Formula; Symmetry; System; Method; Remark; Enthalpy of formation [eV per atom]; experiment
GaP; -; -; r²SCAN; doubtful: it includes the strain energy of another functional's geometry; -0.52; formation enthalpy -24.4 kcal/mol (sphalerite, 298 K, dissociation pressure)
LaAsTe; #62; -; r²SCAN; -; -1.52; -
B4PN3; #8; -; LDA; -; -0.79; -
Al3BN4; -; sheet; PBEsol; doubtful; -0.77; -
Si2ZrTiO8; #25; -; PBEsol; doubtful: it includes the strain energy of another functional's geometry; -2.90; -
HgSiN2; #156; -; PBE; -; 0.29; -
Rb4F2BrCl; #83; -; SevenNet-0 (machine-learned potential); -; -2.20; -
VS2; P-3m1; -; r²SCAN; doubtful: it includes the strain energy of another functional's geometry; -0.97; -
PtPdGeSi; #31; -; r²SCAN+rVV10; doubtful: it includes the strain energy of another functional's geometry; -0.55; -
chalcopyrite MgGeP2; -; -; revPBE+D3(BJ); -; -0.28; -
Li2ZrRh4Bi; #166; -; PBEsol; -; -0.46; -
Pt4Bi3Sb5; #146; -; SCAN; doubtful: it includes the strain energy of another functional's geometry; -0.50; -
Mo2WC3; #155; -; PBE; -; -0.20; -
Bi6Te5Se; #156; -; PBE+D4; -; -0.23; -
CdInGaSe4; #82; -; PET-OMAD-S (machine-learned potential); -; -0.56; -
HfTiS2Se2; #164; -; LDA; doubtful: it includes the strain energy of another functional's geometry; -1.35; -
LaSc3Co4Te4; P-43m; -; PBE; -; -0.72; -
Sr2Pb2BiAs2Cl3; #8; -; PET-MAD-S 1.6 (machine-learned potential); -; -1.25; -
Ga2Al2SiO8; #8; -; r²SCAN; -; -2.75; -
ZrS2; #14; -; r²SCAN; doubtful: it includes the strain energy of another functional's geometry; -1.76; ZrS2 (hexagonal, P-3m1): formation enthalpy -1.995 eV/atom (298 K)
C40 NbSi2; P6222; -; PBEsol; doubtful: it includes the strain energy of another functional's geometry; -0.66; formation enthalpy -32.1 kcal/mol (298 K)
Al2O3; #148; -; SevenNet-0+D3(BJ) (machine-learned potential); -; -3.06; Al2O3 (phase not stated): formation enthalpy -399 kcal/mol, or -3.46 eV/atom
TiSn3S4Se4; C2/m; -; PBEsol; -; -0.55; -
Na2LiRh3O6; #12; -; PBEsol; -; -1.20; -